Calculations on a substitutional N impurity at the P site (N_P) in B4PAs2Sb (space group Pmm2, orthorhombic) (substituted fraction x = 1/8) with LDA (remark: doubtful: it includes the strain energy of another functional's geometry) yield a substitution energy of 1.67 eV.
With OFR2, we obtain for a substitutional Sn impurity at the Ga site (Sn_Ga) (site 1 of 5) in Ba2CuGa7 (space group C222, orthorhombic) (substituted fraction x = 1/21) a density of states within about 0.4 eV of the Fermi level of 0.344 states/eV per atom.
Calculations on neutral antisite Al on the Ag sublattice (Al_Ag) (site 2 of 2) in Ag3ZnAl6 (space group P-3m1, trigonal) (simulation box of 40 atoms) with PBEsol yield a density of states within about 0.4 eV of the Fermi level of 0.329 states/eV per atom.
Calculations on a neutral missing In atom (V_In) (site 3 of 3) in In3Al2P4Sb (space group Cm, monoclinic) (simulation box of 30 atoms) with PBEsol (remark: doubtful) yield a net spin moment of the cell of 0.249 μB and a largest spin moment on one atom of 0.055 μB.
With r2SCAN, we obtain for a neutral Al interstitial in La5Ru3Al2 (space group I213) (40-atom cell) a largest shift of a host atom of 1.498 Å.
Calculations on a substitutional Ni impurity at the Pd site (Ni_Pd) (next to 6 Pd and 8 Sc) in Sc4RhPd3 (space group P4/mmm, tetragonal) (substituted fraction x = 1/12) with r2SCAN yield a density of states within about 0.4 eV of the Fermi level of 0.611 states/eV per atom.
Calculations on a neutral Cd vacancy in a sheet of CdMn2Br6 (36-atom cell) with HSE06 yield an ionization energy of 7.02 eV.
With MACE-MPA-0 (machine-learned potential), we obtain for a substitutional C impurity at the Ge site (C_Ge) in double perovskite MgLa2GeO6 (substituted fraction x = 1/4) a substitution energy of 3.81 eV.
With HSE06, we obtain for Li3Hg2In3Se8 (space group P-4, tetragonal) a bulk modulus of 37 GPa.
Calculations on La2Sc2N2O3 (space group Cm, monoclinic) with PBEsol yield a computed band gap of 1.40 eV.
Calculations on Sc8AsP3Sb4 (space group I4/mmm, tetragonal) with PBEsol yield a formation energy of -1.14 eV per atom.
With CHGNet 0.3.0 (machine-learned potential), we obtain for CaFeO2Br (space group C2/m) an elastic Debye temperature of 268.9 K.